Simulation summary

Q: What does RPBE give for an O vacancy near the a-Al2O3/monolayer-MoS2 interface (3.7 Å into the amorphous Al2O3 from interface 1, total charge 0, reaction: the O vacancy + H2 → 2 H on its cations) (remark: one path at one site in one model; an end point may not be fully relaxed; may include a change elsewhere in the stack; not checked against measurements)?
A: The relative energy of the final state (zero: separated neutral site and H2 gas molecule) is 0.12 eV.

Task: estimate the HSE06 ΔSCF on r2SCAN geometries result for a Ga atom (with a share of the trapped electrons; neighbours O at 1.90, 2.00 and 2.06 Å; H at 1.79 Å; nearest metal In at 2.75 Å; 1.5 Å from the defect) at an O vacancy holding one H (charge -1; as H on metal; the missing O was bonded to 2 In and 1 Ga; nearest metals Ga at 1.5 Å, In at 2.0 Å, In at 2.6 Å, In at 3.2 Å and Ga at 3.2 Å) in non-crystalline In-Ga oxide of metal composition In:Ga = 2:1 (remark: not checked against measurements; a learned potential made the glass; it may ionize in a larger cell; metals trap two of the electrons, and in HSE06 such forms are almost never as stable as charge +1; without the cell's charged background, about 0.2 eV higher per unit of positive charge).
Answer: XPS chemical shift ΔEb of the Ga 2p level relative to its mean in the defect-free film -0.69 eV

Task: estimate the PBE0-D3(BJ)/SMD//B3LYP-D4 result for the aqueous cleavage of the Si-Ge bond of SiF3-Ge(GeH3)3 (a cluster model of SiGe) by HF (3 further explicit waters, etchant at 1 mol/L, associative path) (remark: this method missed its lab check; B3LYP-D4 and ωB97M-V disagree, so the saddle may be misplaced; a lower path may exist; ωB97M-V's barriers for Ge and SiGe are far above those from measured etch rates).
Answer: Gibbs free energy barrier at 25 °C (largest rise from the reactants or any preceding minimum) 75.8 kJ/mol and lg(k/s⁻¹) per bond from Eyring theory at 25 °C and c(etchant) = 1 mol/L -0.5

Task: estimate the r2SCAN result for Si migration by the vacancy mechanism in VN (P-6m2) (on N's site, paired with a vacancy of N) (remark: not checked against measurements; a structure wasn't relaxed in its final electronic state; an upper bound; activation energies built on it missed their lab check).
Answer: in-plane migration barrier, (001) plane 3.72 eV, upper bound on the migration barrier for three-dimensional diffusion 4.71 eV and highest saddle-point energy for solute jumps, relative to the most stable solute–vacancy pair 1.55 eV

Task: estimate the DD-r2SCAN result for the vacancy–Cl complex (V_S–Cl_S) in zinc-blende ZnS (#216) (most stable geometry for each charge state) (remark: the pair may not be bound; not checked against measurements).
Answer: (+1/+3) defect level above the top of the valence band 1.39 eV, pressure coefficient of the energy separation from the VBM up to the (+3/+1) level -127 meV/GPa and d[EC − ε(+3/+1)]/dP 188 meV/GPa

Q: What does r2SCAN+rVV10 with HSE06 band edges give for an interstitial Si atom (Si_i) in tetragonal ZnMgSe2 (#115) (ordered phase of the alloy) (remark: a lower state may be missing; a charge may not be stable; a further charge may be stable)?
A: The lowest stable charge state q is -2 e.

Q: What does r2SCAN with a full core hole give for a hydroxyl's O at interstitial H (charge +1) in InGaZnO4 in a low-density amorphous state at 5.24 g/cm³ (remark: such values missed their lab check; a learned potential made the glass; some sites aren't minima in HSE06; some sites include a lasting rearrangement of the glass)?
A: The onset energy E_onset of the O K absorption edge at 0.25 Mb (average of 36 site values, 1 eV broadening, calibrated against the measured ZnO peak) is 533.50 eV, the lowest site-resolved O K-edge NEXAFS onset (36 sites, threshold of 0.25 Mb, spectra broadened by 1 eV and calibrated to the experimental peak of ZnO) is 532.68 eV, the O K-edge onset (σ = 0.25 Mb, 1 eV broadening, calibrated to expt. ZnO peak, max. of 36 sites) is 534.43 eV, the 1σ(E_onset) for O K-edge absorption over 36 sites is 0.42 eV, the mean E_onset at the O K edge (5 sites bonded to 1 Ga + 1 Zn, threshold 0.25 Mb, broadening 1 eV, calibrated to expt. ZnO peak) is 533.85 eV and the photon energy at which the O K-edge absorption cross-section rises to 0.25 Mb (mean of the 4 sites where the absorber is bonded to 2 In, 1 eV broadening, calibrated on the experimental ZnO peak) is 532.94 eV.

Q: What does r2SCAN + T-matrix and Boltzmann transport give for an Au substitutional on Hf (Au_Hf) in monoclinic HfO2 (q = -3, Au relaxed into a vacancy–Au_i-like complex, phonon–electron scattering omitted, n_def = 1 × 10^20 cm^-3) (remark: this method missed its lab check on dopants that give free carriers; the defect's scattering is probably a little low; the host's anharmonic force constants fit less well than usual)?
A: The mode-averaged phonon-defect scattering rate at ν = 1.5 THz is 85 ns⁻¹, the mode-averaged phonon-defect scattering rate at ν = 2 THz is 150 ns⁻¹, the mode-averaged phonon-defect scattering rate at ν = 3 THz is 120 ns⁻¹, the mode-averaged phonon-defect scattering rate at ν = 4 THz is 110 ns⁻¹, the mode-averaged phonon-defect scattering rate at ν = 6 THz is 140 ns⁻¹ and the mode-averaged phonon-defect scattering rate at ν = 8 THz is 160 ns⁻¹.